{"compound": "CuSiP2", "space_group": "I-42d", "method": "DFT-r2SCAN", "reflectance trough wavelength [nm]": 580, "reflectivity at the dip wavelength [%]": 10}
{"compound": "Sc5MgPd4", "space_group": "P4/mmm, tetragonal", "method": "DFT-r2SCAN", "reflectance trough wavelength [nm]": 440, "reflectivity at the dip wavelength [%]": 24}
{"compound": "BiReO4", "space_group": "Cmcm, orthorhombic", "method": "DFT-r2SCAN", "reflectance trough wavelength [nm]": 480, "reflectivity at the dip wavelength [%]": 17}
{"compound": "Cu3GeSeS3", "space_group": "Cm, monoclinic", "method": "DFT-r2SCAN", "reflectance trough wavelength [nm]": 470, "reflectivity at the dip wavelength [%]": 19}
{"compound": "Mg4Zn3", "space_group": "R-3, rhombohedral", "method": "DFT-r2SCAN", "reflectance trough wavelength [nm]": 610, "reflectivity at the dip wavelength [%]": 79}
{"compound": "SrMgGa3", "space_group": "Cmcm, orthorhombic", "method": "DFT-r2SCAN", "reflectance trough wavelength [nm]": 500, "reflectivity at the dip wavelength [%]": 45}
{"compound": "BaTaP", "space_group": "P4/nmm, tetragonal", "method": "r2SCAN+rVV10", "reflectance trough wavelength [nm]": 630, "reflectivity at the dip wavelength [%]": 32}
{"compound": "Mg4Pt15In", "space_group": "P4/mmm, tetragonal", "method": "DFT-r2SCAN", "reflectance trough wavelength [nm]": 660, "reflectivity at the dip wavelength [%]": 62}
{"compound": "La2Ni4Ge3Sb", "space_group": "P-4m2, tetragonal", "method": "DFT-r2SCAN", "reflectance trough wavelength [nm]": 400, "reflectivity at the dip wavelength [%]": 37}
{"compound": "SrCu2In2", "space_group": "C2/m, monoclinic", "method": "DFT-r2SCAN", "reflectance trough wavelength [nm]": 500, "reflectivity at the dip wavelength [%]": 47}
{"compound": "SrRhC2", "space_group": "P4_1, tetragonal", "method": "DFT-r2SCAN", "reflectance trough wavelength [nm]": 620, "reflectivity at the dip wavelength [%]": 31}
{"compound": "ZrNi4Rh", "space_group": "F-43m, cubic", "method": "DFT-r2SCAN", "reflectance trough wavelength [nm]": 420, "reflectivity at the dip wavelength [%]": 49}
{"compound": "NdCdGa", "space_group": "P-62m, hexagonal", "method": "DFT-r2SCAN", "reflectance trough wavelength [nm]": 700, "reflectivity at the dip wavelength [%]": 53}
{"compound": "ScTe", "space_group": "P63/mmc", "method": "DFT-r2SCAN", "reflectance trough wavelength [nm]": 540, "reflectivity at the dip wavelength [%]": 18}
{"compound": "PtRh5Te8", "space_group": "F-43m, cubic", "method": "DFT-r2SCAN", "reflectance trough wavelength [nm]": 460, "reflectivity at the dip wavelength [%]": 44}
{"compound": "TiNbAu4", "space_group": "P4/mmm, tetragonal", "method": "DFT-r2SCAN", "reflectance trough wavelength [nm]": 620, "reflectivity at the dip wavelength [%]": 49}
{"compound": "Mg4Zn3Sn", "space_group": "P4/mmm, tetragonal", "method": "DFT-r2SCAN", "reflectance trough wavelength [nm]": 560, "reflectivity at the dip wavelength [%]": 75}
{"compound": "VWC", "space_group": "P3m1, trigonal", "method": "DFT-r2SCAN", "reflectance trough wavelength [nm]": 530, "reflectivity at the dip wavelength [%]": 48}
{"compound": "FeCo6", "space_group": "R-3m, rhombohedral", "method": "DFT-r2SCAN", "reflectance trough wavelength [nm]": 610, "reflectivity at the dip wavelength [%]": 47}
{"compound": "Ca2ZnSn", "space_group": "Amm2, orthorhombic", "method": "DFT-r2SCAN", "reflectance trough wavelength [nm]": 540, "reflectivity at the dip wavelength [%]": 37}
{"compound": "Ni4Zn5Ga", "space_group": "C2/m, monoclinic", "method": "DFT-r2SCAN", "reflectance trough wavelength [nm]": 420, "reflectivity at the dip wavelength [%]": 40}
{"compound": "Sc4NiRh2Pd", "space_group": "R-3m, rhombohedral", "method": "DFT-r2SCAN", "reflectance trough wavelength [nm]": 460, "reflectivity at the dip wavelength [%]": 30}
{"compound": "Sr2ZnSi3", "space_group": "Fmmm, orthorhombic", "method": "DFT-r2SCAN", "reflectance trough wavelength [nm]": 620, "reflectivity at the dip wavelength [%]": 27}
{"compound": "ScCu2", "space_group": "I4/mmm", "method": "DFT-r2SCAN", "reflectance trough wavelength [nm]": 720, "reflectivity at the dip wavelength [%]": 43}